Formula	Space group	Case	Functional	Result
In4Te2SeS	P3m1	-	PBE+D3(BJ)	lowest zone-centre optic mode frequency (negative when imaginary) 22.44 1/cm
Ge3Si5	Cmm2	-	CHGNet 0.3.0 (machine-learned potential)	lowest zone-centre optic mode frequency (negative when imaginary) 76.50 1/cm
ordered Zr₀.₅Ti₀.₅S₂	No. 164	biaxially strained by +2.4% in the (0001) plane, cell otherwise fixed	MACE-MPA-0+D3(BJ) (machine-learned potential)	lowest zone-centre optic mode frequency (negative when imaginary) -79.62 1/cm
MgCdTe2	I-42d	+3% uniaxial strain along [001], other dimensions held	PBEsol	lowest zone-centre optic mode frequency (negative when imaginary) 42.51 1/cm; direction-averaged optical dielectric constant 6.960; zero-frequency electronic refractive index (directional average) 2.638
ordered Zn₀.₇₅Hg₀.₂₅Se₀.₂₅S₀.₂₅Te₀.₅	No. 156	-	Stillinger-Weber (force field)	lowest zone-centre optic mode frequency (negative when imaginary) 37.18 1/cm
Pt4S3Se5	P3m1	-	optB88-vdW	lowest zone-centre optic mode frequency (negative when imaginary) 23.67 1/cm
α-germanium telluride	-	+1.5% (0001) biaxial strain	PBEsol	lowest zone-centre optic mode frequency (negative when imaginary) 57.35 1/cm
ScNaSn	F-43m	-	PBEsol	lowest zone-centre optic mode frequency (negative when imaginary) 112.4 1/cm
ordered Cd₀.₅Zn₀.₅S₀.₇₅Se₀.₂₅	No. 156	-	PBE	lowest zone-centre optic mode frequency (negative when imaginary) 34.43 1/cm
B₂Co₃Zr	No. 191	+2% strain along [112̄0], no Poisson relaxation	PET-OMAD-S (machine-learned potential)	lowest zone-centre optic mode frequency (negative when imaginary) 140.4 1/cm
delafossite CuLaO₂	No. 166	-	PBE	lowest zone-centre optic mode frequency (negative when imaginary) 108.0 1/cm; direction-averaged optical dielectric constant 4.759; zero-frequency electronic refractive index (directional average) 2.182; birefringence (n_e − n_o) -0.104
Al₂BiLuO₆	No. 123	pressure: 10 GPa	PBE	lowest zone-centre optic mode frequency (negative when imaginary) -251.5 1/cm
ordered W₀.₁₂₅Mo₀.₈₇₅N	No. 156	-	MACE-MPA-0 (machine-learned potential)	lowest zone-centre optic mode frequency (negative when imaginary) 52.26 1/cm
CGaGeNb	No. 160	-	PET-OMAD-S (machine-learned potential)	lowest zone-centre optic mode frequency (negative when imaginary) 45.26 1/cm
CoFe₄NiPt₂	No. 160	-	MACE-MPA-0 (machine-learned potential)	lowest zone-centre optic mode frequency (negative when imaginary) 58.01 1/cm
In2Al2AsSb3	Pmm2	+0.8% biaxial strain in the (100) plane	PET-OMAD-S (machine-learned potential)	lowest zone-centre optic mode frequency (negative when imaginary) 41.02 1/cm
ordered Cd₀.₅Hg₀.₅S₀.₅Te₀.₅	No. 156	+0.8% (0001) biaxial strain	PBE	lowest zone-centre optic mode frequency (negative when imaginary) 22.26 1/cm
NbW	No. 65	-	PBE	lowest zone-centre optic mode frequency (negative when imaginary) 163.1 1/cm
Al8P2Bi3Sb3	P3m1	-	MACE-MPA-0 (machine-learned potential)	lowest zone-centre optic mode frequency (negative when imaginary) 21.49 1/cm
wurtzite aluminum nitride	No. 186	-	r²SCAN	lowest zone-centre optic mode frequency (negative when imaginary) 249.3 1/cm
C₃Ge₄Si₇	No. 160	-	PET-OMat-S (machine-learned potential)	lowest zone-centre optic mode frequency (negative when imaginary) 49.77 1/cm
Al4PSb3	Pmm2	-	PBEsol	lowest zone-centre optic mode frequency (negative when imaginary) 56.60 1/cm
CSi3	Pm	-	PBEsol	lowest zone-centre optic mode frequency (negative when imaginary) 106.8 1/cm
Pb3CdS4	Pmmm	-	SevenNet-0 (machine-learned potential)	lowest zone-centre optic mode frequency (negative when imaginary) -57.24 1/cm
BaTiS₃ (barium titanium sulfide)	No. 160	-	SCAN	lowest zone-centre optic mode frequency (negative when imaginary) 88.58 1/cm
Ca₂O₆RuZr	No. 123	-	SevenNet-0 (machine-learned potential)	lowest zone-centre optic mode frequency (negative when imaginary) -189.8 1/cm
trigonal Te	P3121	-1.5% biaxial strain in the (10-10) plane	PBE	lowest zone-centre optic mode frequency (negative when imaginary) 80.79 1/cm
MgPbSe2	P3m1	-	vdW-DF2	lowest zone-centre optic mode frequency (negative when imaginary) 33.67 1/cm
rhombohedral Sb	R-3m	+1% uniaxial strain along [11-20]	PBE	lowest zone-centre optic mode frequency (negative when imaginary) 104.2 1/cm
1T-chromium diselenide	-	-	rVV10	lowest zone-centre optic mode frequency (negative when imaginary) 135.6 1/cm
NdS (neodymium monosulfide)	No. 225	uniaxially strained by -1.2% along [001]	PBE	lowest zone-centre optic mode frequency (negative when imaginary) 240.0 1/cm
In3GaSe3S	P3m1	-	PBE+D3(BJ)	lowest zone-centre optic mode frequency (negative when imaginary) 17.14 1/cm